Zn at the Ir(111)/TiN(111) coincidence interface with Ti-terminated TiN, one solute atom per 1.02 nm², matched at 16:13 surface cells, rotated by 13.9°, TiN strained by 0.8% and 0.8% by DFT-PBEsol (remark: not checked against measurements; an idealized interface, with no sites tried inside the TiN) -> segregation energy from a substitutional site in bulk Ir (negative if bound) (most stable site) -0.18 eV
wurtzite gallium(III) nitride (P63mc, #186), Pb-for-Ga substitution (PbGa), charge -1, no free-carrier scattering, 1e20 defects/cm³, 300 K, relaxation-time approximation by PBEsol (partly with r2SCAN force constants) + T-matrix and Boltzmann transport (remark: the same calculation in r2SCAN missed its lab check on dopants that give free carriers; the defect's scattering is probably a little low) -> phonon frequency (below which 50% of the heat is carried) 3.4 THz, phonon mean free path (below which 50% of the heat is carried) 97 nm
amorphous In-Zn oxide (In:Zn = 1:2), Zn atom (bonded to 4 O; 3.93 Å from the defect) at interstitial H (charge +1; as a hydroxyl; nearest metals Zn at 2.4 Å, Zn at 2.4 Å, Zn at 2.5 Å, Zn at 2.6 Å and In at 2.6 Å) by DFT-r2SCAN (remark: not checked against measurements; a learned potential made the glass; without the cell's charged background, about 0.2 eV higher per unit of positive charge; with the core hole its sign may differ) -> initial-state Zn 1s binding-energy shift (relative to its element's mean in the defect-free film) -0.09 eV, initial-state Zn 1s binding-energy shift (relative to the same atom without the defect) 0.04 eV
single Sb adatom on monolayer WSe2 by rev-vdW-DF2 (remark: not checked against measurements) -> adsorption energy from the free atom (negative if bound) -0.303 eV
N-Si2 dangling bond near the polar GaN/Si3N4 interfaces, 2.7 Å into the amorphous Si3N4 from interface 1, the Ga face, (0001), of GaN against Si3N4, total charge 0, reaction: N-H + H′2 → N-H′ + HH′ by HISS (remark: one path at one site in one model; only one step of a longer route, starting from an intermediate; not checked against measurements) -> reaction energy (final less initial state) 0.00 eV
alpha-cristobalite SiO2 (101) surface carrying 4.9 × 10¹⁴ single silanols/cm², band of the Hf-N stretch of N bonded to two C and Hf (mixed with the rock of CH3 bonded to N; symmetric N-C stretch of CH3 bonded to N; one mode per cell) at the reacting site after the step O-H* + HfCp(NMe2)3 → O-Hf(NMe2)3* + CpH, 1.6 nm² cell by DFT-PBEsol (remark: the product may have lower forms) -> mean length of the stretching bonds 2.020 Å
a single In adatom at a close-packed step of Nb(110) by transition-state theory on r2SCAN+rVV10 with PBEsol's prefactor (remark: this method missed its lab check on barriers; the program warned about an electronic state; the slab's magnetism may be an artefact) -> rate per path of hopping on the terrace (25 °C) 9.5e+09 s⁻¹, rate per path of hopping on the terrace (100 °C) 2.5e+10 s⁻¹
4H-carborundum (P63mc, #186), pair made of a Si-on-C antisite and a Ga-for-Si substitution (SiC–GaSi), in its lowest form at each charge by DFT-HSE06 (remark: not checked against measurements) -> change in formation energy at a hydrostatic volume change of -1.5% (charge 0) 397 meV, change in formation energy at a hydrostatic volume change of +1.5% (charge 0) -388 meV, change in formation energy at -2% biaxial strain in the (001) plane (charge 0) 851 meV, change in formation energy at +2% biaxial strain in the (001) plane (charge 0) -856 meV, change in formation energy at -1% strain under uniaxial stress along [100] in the most favourable orientation (charge 0) 129 meV, change in formation energy at +1% strain under uniaxial stress along [100] in the most favourable orientation (charge 0) -230 meV
reaction H2O2* → 2 OH* on Rh(111) precovered with 1.9 (MeCp) per nm², 1.57 nm² cell by harmonic transition-state theory on RPBE//rev-vdW-DF2 (remark: any barrier to entering the layer is left out) -> log10 of the reaction probability per collision from the gas (300 °C, if the layer doesn't block it) -2.7
one Nb atom on free-standing monolayer 1T-HfS2 with one S vacancy in the upper face by r2SCAN+rVV10 (remark: this method missed its lab check) -> binding energy (at its deepest site, against the free atom, positive if bound) 5.07 eV, energy relative to the free atom (at the transition state for passing through) -2.31 eV, energy relative to bulk Nb (at its deepest site) 1.70 eV, energy relative to bulk Nb (at the transition state for passing through) 4.45 eV, energy relative to an adatom on the pristine sheet (at its deepest site) -0.62 eV, energy relative to an adatom on the pristine sheet (at the transition state for passing through) 2.13 eV
ruthenium metal (Ru) (Fm-3m, #225), in biaxial tension in (111), equal strains in the plane, free along its normal by DFT-r2SCAN (remark: run without spin, though a magnetic state lies lower at the highest stress) -> strain normal to the plane (at 0.8% biaxial strain) -0.4 %, strain normal to the plane (at 2% biaxial strain) -0.9 %
ZB gallium(III) arsenide, interstitial Ti (Ti_i), charge +1, spin 3/2, about Td symmetry, nucleus: Ti with 4 Ga at 2.63 Å and 6 As at 2.85 Å, part of the defect and with the most spin by DD-PBE0 on HSE06 geometries (remark: not checked against measurements) -> quadrupole coupling eQVzz/h of ⁴⁷Ti 0.00 MHz
NH3-assisted hydrolysis of the Si–N bond in the silicon oxynitride cluster model Si(OSiH3)2(NH2)-NHSiH3 in aqueous solution, 3 further explicit waters, etchant at 1 mol/L, associative path by ωB97M-V/SMD//B3LYP-D4 (remark: this method missed its lab check) -> electronic energy of the third intermediate relative to the separated reactants (adduct) -67.4 kJ/mol, electronic energy of the fourth transition state relative to the separated reactants (H transfer) -16.2 kJ/mol, electronic energy of the fourth intermediate relative to the separated reactants (adduct) -42.4 kJ/mol, electronic energy of the fifth transition state relative to the separated reactants (Si-N breaks) -41.2 kJ/mol, electronic energy of the product complex relative to the separated reactants -98.3 kJ/mol
α-phase Ga2O3 (space group R-3c) with 2.08% of the O atoms replaced by Cl (1.3×10²¹ cm⁻³), periodic array of neutral dopants, at the undoped r2SCAN lattice, no spin-orbit coupling by HSE06 on r2SCAN geometries (remark: this method missed its lab check) -> optical effective mass along c (undoped host with as many electrons in rigid bands) 0.439 m_e, optical effective mass perpendicular to c (undoped host with as many electrons in rigid bands) 0.414 m_e
amorphous oxide of In and Ga in the atomic ratio 1:5, O atom (bonded to 3 Ga; 2.98 Å from the defect) at an O vacancy holding one H (charge +1; as H on metal; the missing O was bonded to 3 Ga; nearest metals Ga at 1.8 Å, Ga at 2.0 Å, Ga at 2.1 Å, Ga at 3.1 Å and Ga at 3.6 Å) by DFT-r2SCAN (remark: not checked against measurements; a learned potential made the glass; without the cell's charged background, about 0.2 eV higher per unit of positive charge; with the core hole its sign may differ) -> initial-state O 1s binding-energy shift (relative to its element's mean in the defect-free film) -0.08 eV, initial-state O 1s binding-energy shift (relative to the same atom without the defect) -0.22 eV
iridium (Ir) (Fm-3m, #225), random substitution of iridium by magnesium, 5.8 per 100 lattice sites by DFT-PBEsol -> shortest distance from Mg to the nearest Mg 2.76 Å, shortest distance from Mg to the nearest Ir 2.67 Å, shortest distance from Ir to the nearest Ir 2.65 Å
monoclinic zirconium oxide (P21/c, #14), pair made of a Sr-for-Zr substitution and a Nb-for-Zr substitution (SrZr–NbZr), charge 0, spin 1/2, about C1 symmetry, nucleus: Zr with 7 O at 2.03 to 2.25 Å, 3.12 Å from the atom with the most spin by DD-PBE0 on HSE06 geometries (remark: this charge is never the stable one; the isotropic part lacks core polarization) -> axial ⁹¹Zr hyperfine coupling b (A∥ = a + 2b) 0.17 MHz
corundum (aluminium oxide), pair made of a La-for-Al substitution and a La-for-Al substitution (LaAl–LaAl), in its lowest form at each charge by DFT-r2SCAN (remark: not checked against measurements) -> transition level above valence band (+1/0) 0.58 eV, pressure coefficient of the transition level's height above the valence band (+1/0) 2 meV/GPa, pressure coefficient of the transition level's depth below the conduction band (+1/0) 47 meV/GPa
substitutional Ta at the Σ5(210)[001] symmetric tilt grain boundary in fcc Cu, one Ta atom per 0.14 nm² of boundary, pulled along its normal at 0 K with the lateral lattice held, 30-site bicrystal 3.6 Å across at its narrowest with boundaries 12 Å apart by DFT-r2SCAN (remark: not checked against measurements; usually a few % past an instability) -> ideal tensile strength (the highest normal stress) 22.0 GPa
AuSn (P63/mmc), NiAs-type structure, in tension along [0001], other stresses relaxed by RPBE -> true tensile stress (at 1% tensile strain) 0.81 GPa, true tensile stress (at 2.5% tensile strain) 1.85 GPa, true tensile stress (at 3.8% tensile strain) 2.47 GPa, true tensile stress (at 4.4% tensile strain) 2.68 GPa, true tensile stress (at 5% tensile strain) 2.83 GPa, true tensile stress (at 6.2% tensile strain) 2.92 GPa
an extra He atom in amorphous Ta4N5, in one cell, at the most stable site, with nearby atoms N 2.44, N 2.44, N 2.47, N 2.49, N 2.51, N 2.51, Ta 2.59, Ta 2.71, Ta 2.76, Ta 3.08, Ta 3.18 Å away by DFT-r2SCAN (remark: a learned potential made the glass) -> Bader charge of He -0.05 e, rough partial volume of He 2.0 Å³, largest displacement of a host atom (one of N) 0.06 Å
amorphous InGaZnO4 of low density (5.53 g/cm³), O atom (neighbours Ga at 1.90 Å (which has 4 O), Ga at 1.97 Å (4 O), Zn at 2.09 Å (4 O), In at 2.36 Å (5 O)), defect-free, quenched sample 8, 1 eV broadening, energy scale calibrated to ZnO's measured peak by LAK with a full core hole on r2SCAN geometries (remark: such values missed their lab check; a learned potential made the glass) -> onset of the O K-edge absorption (where the cross-section reaches 0.25 Mb) 532.86 eV, centroid of the O K-edge absorption (over 528 to 548 eV) 538.48 eV, peak energy of the O K-edge absorption (1st of 3 peaks) 534.5 eV, peak energy of the O K-edge absorption (2nd of 3 peaks) 537.2 eV, peak energy of the O K-edge absorption (3rd of 3 peaks) 542.1 eV
amorphous Y2O3, one He atom, at one cell's bottleneck, in a ring of 3 Y and 3 O atoms, centred 1.93 Å from the nearest atom of the undisturbed glass, closest contact He to O 2.12 Å, at the transition state by r2SCAN+rVV10 (remark: a learned potential made the glass) -> Bader charge of He -0.05 e, largest displacement of an atom of the glass 0.21 Å, strain energy of the glass 0.20 eV
TaN(001)/m-HfO2(001)/TaN(001) MIM structure, O atom (bonded to 4 Hf at 2.12 to 2.21 Å; 2.6 Å from the defect's centre; 4.6 Å into the monoclinic HfO2(001) from the electrode's outer plane) at an O vacancy (2.0 Å into the monoclinic HfO2(001) from the electrode's outer plane) in a stack by r2SCAN ΔSCF (remark: atoms' shifts narrowly missed their lab check; one small model of the interface; the stack has a lower, rebuilt form; atoms move off their sites) -> core-level O 1s binding-energy shift (relative to the same atom without the defect) -0.06 eV